[PBEsol] AlN(10-10), with one NH2 on each top Al and one H on each top N, band of the Al-N stretch of NH2 bonded to Al (mixed with the motion of the slab's own bonds; the lower in wavenumber of 2 such; 2 modes per cell) at the reacting site before the step N-H* + Hf(NMe2)4 → N-Hf(NMe2)3* + HNMe2, 0.9 nm² cell (remark: not checked against measurements; rough, from few k-points): infrared intensity (per cell, summed over both in-plane directions) = 1.1 km/mol
[r2SCAN+rVV10] Si(111), with one H on each top Si atom, band of the Si-H stretch of SiH bonded to three Si (the higher in wavenumber of 2 such; 2 modes per cell) at the reacting site after the step Si-H* + Hf(NEtMe)4 → Si-Hf(NEtMe)3* + HNEtMe, 1.2 nm² cell (remark: not checked against measurements; this method's intensities are noisy on Si and Ge, and weak ones by twofold or more; the product may have lower forms): infrared intensity (per cell, field normal to the surface) = 19 km/mol
[rev-vdW-DF2] amorphous SiO2 with 4.1 OH/nm², band of the bend of OH bonded to Si (mixed with the Si-O stretch of OH bonded to Si; motion of the slab's own bonds; the highest in wavenumber of 4 such; one mode per cell) at the reacting site after the step O-H* + O-MoCl4* → (O)2MoCl3* + HCl (earlier: MoCl5 binds at O-H and loses Cl as HCl), cell area 1.5 nm² (remark: not checked against measurements; one small patch, and a learned potential made the glass; the product may have lower forms): infrared intensity (per cell, field normal to the surface) = 46 km/mol
[PBEsol] β-Si3N4(0001) with 6.0 NH2 and 6.0 NH per nm², band of the scissor of NH2 bonded to Si (2 modes per cell) at the reacting site before the step N-H* + SiMe3Cl → N-SiMe2Cl* + CH4, 1.5 nm² cell (remark: not checked against measurements): infrared intensity (per cell, field normal to the surface) = 56 km/mol
[PBEsol] pristine Ru(0001), band of the symmetric Ru-F stretch of F bonded to three Ru (one mode per cell) at the reacting site after the step MoF6 → MoF5* + F*, cell area 1.0 nm² (remark: not checked against measurements; the product may have lower forms): infrared intensity (per cell, field normal to the surface) = 5.3 km/mol
[PBEsol] clean Si0.25Ge0.75(001)-2×1, band of the Si-H stretch of SiH bonded to two Ge and Si (one mode per cell) at the reacting site after the step Si2H6(g) → Si2H5* + H* (at the two atoms of one dimer (bare Si and bare Si)), cell area 2.5 nm² (remark: not checked against measurements; the product may have lower forms; rough, from few k-points): infrared intensity (per cell, summed over both in-plane directions) = 6.4 km/mol
[PBEsol] hydroxylated hexagonal La2O3(0001) with 10.0 × 10¹⁴ OH per cm², band of the bend of OH bonded to two La (mixed with the bend of OH bonded to three La; the lower in wavenumber of 2 such; one mode per cell), cell area 1.2 nm² (remark: not checked against measurements; one of several forms of this termination; rough, from few k-points): infrared intensity (per cell, summed over both in-plane directions) = 6.0 km/mol
[PBEsol] (0001)-oriented α-Al2O3 with a bare surface, band of the rock of CH3 bonded to N (the 3rd highest in wavenumber of 3 such; 2 modes per cell) at the reacting site after the step SiMe3(NMe2) → SiMe3* + NMe2*, cell area 1.4 nm² (remark: not checked against measurements; the product may have lower forms): infrared intensity (per cell, field normal to the surface) = 0.0 km/mol
[PBEsol] H-covered Ge(001)-2×1, with its top layer of Si, band of the bend of H bonded to two Si (mixed with the bend of SiH bonded to two Ge; the higher in wavenumber of 2 such; one mode per cell) at the reacting site after the step H* + H* → H2(g) (with both atoms from the first of two neighbouring top atoms that aren't dimerised (SiH-H and SiH-H); each site atom also has an outer H), cell area 2.6 nm² (remark: not checked against measurements; the product may have lower forms): infrared intensity (per cell, field normal to the surface) = 1.3 km/mol
[rev-vdW-DF2] amorphous HfO2 with 6.7 OH/nm², band of the antisymmetric Hf-O stretch of OH bonded to two Hf (one mode per cell), cell area 1.2 nm² (remark: not checked against measurements; one small patch, and a learned potential made the glass; less sure, as it couples to atoms that were held): infrared intensity (per cell, field normal to the surface) = 7.6 km/mol